{"compound": "LaPdCu2", "space_group": "R3m", "method": "GGA-PBEsol", "electronic DOS in a window of about ±0.2 eV centered on the Fermi energy [states/eV per atom]": 0.510, "average band velocity magnitude at E_F [10⁵ m/s]": 4.150, "VRH shear modulus G [GPa]": 29.16, "E_VRH [GPa]": 78.91, "elastic stiffness c11 [GPa]": 147.1, "elastic stiffness c12 [GPa]": 69.87}
{"compound": "SrHg3Ga", "space_group": "I4mm", "system": "under uniaxial strain of +1.5% in the [100] direction", "method": "optB88-vdW", "electronic DOS in a window of about ±0.2 eV centered on the Fermi energy [states/eV per atom]": 0.453}
{"compound": "ordered Mg3In0.5Al0.5", "space_group": "Amm2", "method": "r2SCAN meta-GGA", "remark": "doubtful", "electronic DOS in a window of about ±0.2 eV centered on the Fermi energy [states/eV per atom]": 0.453}
{"compound": "CoNiW2P4", "space_group": "P-3m1", "method": "GGA-PBEsol", "electronic DOS in a window of about ±0.2 eV centered on the Fermi energy [states/eV per atom]": 0.316}
{"compound": "Sc2Pd2Zn", "space_group": "Immm", "system": "same cell size and shape as Sc2Ni2Zn", "method": "optB88-vdW", "electronic DOS in a window of about ±0.2 eV centered on the Fermi energy [states/eV per atom]": 0.669}
{"compound": "IrPdCuGa", "space_group": "F-43m", "method": "DFT-LDA", "electronic DOS in a window of about ±0.2 eV centered on the Fermi energy [states/eV per atom]": 0.340, "average band velocity magnitude at E_F [10⁵ m/s]": 5.786}
{"compound": "BaCuInSn2", "space_group": "Imm2", "system": "on the lattice of BaPtInSn2", "method": "GGA-PBEsol", "electronic DOS in a window of about ±0.2 eV centered on the Fermi energy [states/eV per atom]": 0.301, "directionally averaged bare plasma frequency [eV]": 3.961, "ρ × λ (directional average) [10⁻¹⁶ Ω m²]": 23.66}
{"compound": "Cu5In", "space_group": "P-6m2", "method": "HSE06 hybrid DFT", "electronic DOS in a window of about ±0.2 eV centered on the Fermi energy [states/eV per atom]": 0.226}
{"compound": "Ga2AlAsSb2", "space_group": "I-4m2", "method": "r2SCAN meta-GGA", "electronic DOS in a window of about ±0.2 eV centered on the Fermi energy [states/eV per atom]": 0.347}
{"compound": "ordered Nb2Ge0.5Si0.5N", "space_group": "P-6m2", "method": "DFT-LDA", "electronic DOS in a window of about ±0.2 eV centered on the Fermi energy [states/eV per atom]": 0.473}
{"compound": "ZrIrPtNi", "space_group": "Pmmm", "method": "r2SCAN+rVV10", "remark": "doubtful: the cells may be in different spin or electronic states, so their differences needn't come from the stated change", "electronic DOS in a window of about ±0.2 eV centered on the Fermi energy [states/eV per atom]": 0.451, "average band velocity magnitude at E_F [10⁵ m/s]": 3.975}
{"compound": "VRuIrGa", "space_group": "F-43m", "system": "P = 4.5 GPa", "method": "DFT-LDA", "electronic DOS in a window of about ±0.2 eV centered on the Fermi energy [states/eV per atom]": 1.112, "average band velocity magnitude at E_F [10⁵ m/s]": 1.748, "spin polarization ratio near the Fermi energy [%]": 56.20, "largest on-site spin moment [μ_B]": 0.665}